rev-vdW-DF2 on r²SCAN+rVV10 geometries gives one N2 molecule in a-Y2Si2O7 (at one cell's bottleneck, in a ring of 4 Y, 2 Si and 6 O atoms, centred 1.15 Å from the nearest atom of the undisturbed glass, closest contact N to O 2.32 Å) (remark: not checked against measurements; a learned potential made the glass; bonds of the glass change; a lower path may be missing) an ETS − E_gas for permeation (TS: highest point of the easiest path through the glass, gas: free-gas reference state) of 3.24 eV and a diffusion barrier (highest point on the lowest-barrier path through the glass, relative to the lowest-energy site) of 2.63 eV.
PBE0-D3(BJ) on r²SCAN+rVV10 geometries gives one CO2 molecule in amorphous GeS2 (at one cell's bottleneck, in a ring of 10 Ge and 10 S atoms, centred 2.76 Å from the nearest atom of the undisturbed glass, closest contact O to S 2.96 Å) (remark: not checked against measurements; a learned potential made the glass) an ETS − E_gas for permeation (TS: highest point of the easiest path through the glass, gas: free-gas reference state) of -0.07 eV and a diffusion barrier (highest point on the lowest-barrier path through the glass, relative to the lowest-energy site) of 0.30 eV.
PBE0-D3(BJ) on r²SCAN+rVV10 geometries gives one triplet O2 molecule in amorphous GeO2 (at one cell's bottleneck, in a ring of 11 Ge and 11 O atoms, centred 1.84 Å from the nearest atom of the undisturbed glass, closest contact O to O 2.43 Å) (remark: not checked against measurements; a learned potential made the glass; the search can miss sites where the gas takes an electron or reacts; the barrier is only a lower bound for its path) an ETS − E_gas for permeation (TS: highest point of the easiest path through the glass, gas: free-gas reference state) of 1.22 eV and a diffusion barrier (highest point on the lowest-barrier path through the glass, relative to the lowest-energy site) of 1.37 eV.
PBE0-D3(BJ) on r²SCAN+rVV10 geometries gives one Kr atom in a-Nb2O5 (at one cell's bottleneck, in a ring of 6 Nb and 6 O atoms, centred 1.84 Å from the nearest atom of the undisturbed glass, closest contact Kr to O 2.70 Å) (remark: not checked against measurements; a learned potential made the glass) an ETS − E_gas for permeation (TS: highest point of the easiest path through the glass, gas: free-gas reference state) of 2.44 eV and a diffusion barrier (highest point on the lowest-barrier path through the glass, relative to the lowest-energy site) of 2.06 eV.
r²SCAN+rVV10 predicts that one H2 molecule in amorphous Na2Si2O5 (at one cell's bottleneck, in a ring of 2 Na, 3 Si and 5 O atoms, centred 2 Å from the nearest atom of the undisturbed glass, closest contact H to O 2.15 Å) (remark: not checked against measurements; a learned potential made the glass; a lower path may be missing) has an ETS − E_gas for permeation (TS: highest point of the easiest path through the glass, gas: free-gas reference state) of 0.77 eV, a diffusion barrier (highest point on the lowest-barrier path through the glass, relative to the lowest-energy site) of 0.95 eV and a permeation-barrier zero-point correction ΔE_ZPE of 0.17 eV.
PBE0-D3(BJ) on r²SCAN+rVV10 geometries gives one NH3 molecule in glassy SiO_x at x = 1.75 (Si40O70 structural model) (at one cell's bottleneck, in a ring of 7 Si and 7 O atoms, centred 1.78 Å from the nearest atom of the undisturbed glass, closest contact N to Si 1.93 Å) (remark: not checked against measurements; the glass is a bond-switching model) an ETS − E_gas for permeation (TS: highest point of the easiest path through the glass, gas: free-gas reference state) of 0.42 eV and a diffusion barrier (highest point on the lowest-barrier path through the glass, relative to the lowest-energy site) of 1.07 eV.
r²SCAN+rVV10 predicts that one CH4 molecule in a-TiSi2O6 (at one cell's bottleneck, in a ring of 2 Ti, 5 Si and 7 O atoms, centred 1.8 Å from the nearest atom of the undisturbed glass, closest contact H to O 1.99 Å) (remark: not checked against measurements; a learned potential made the glass; bonds of the glass change; a lower path may be missing) has an ETS − E_gas for permeation (TS: highest point of the easiest path through the glass, gas: free-gas reference state) of 1.42 eV, a diffusion barrier (highest point on the lowest-barrier path through the glass, relative to the lowest-energy site) of 1.73 eV and a permeation-barrier zero-point correction ΔE_ZPE of 0.13 eV.
r²SCAN on r²SCAN+rVV10 geometries gives one N2 molecule in Si30B8O72 glass (a borosilicate with cation ratio B:Si = 4:15) (at one cell's bottleneck, in a ring of 7 Si, 3 B and 10 O atoms, centred 2.42 Å from the nearest atom of the undisturbed glass, closest contact N to B 2.66 Å) (remark: not checked against measurements; the glass is a bond-switching model) an ETS − E_gas for permeation (TS: highest point of the easiest path through the glass, gas: free-gas reference state) of 0.57 eV and a diffusion barrier (highest point on the lowest-barrier path through the glass, relative to the lowest-energy site) of 0.68 eV.